When Pb4MnSn11Te16 (Cm) (anion: Te) is calculated with r2SCAN+rVV10, the hydrolysis energy (forming H2Te) is 0.27 eV per H₂O.
When Hg2Cd2ZnTe5 (#119) (anion: Te) is calculated with r2SCAN+rVV10, the hydrolysis energy (forming H2Te) is 0.52 eV per H₂O.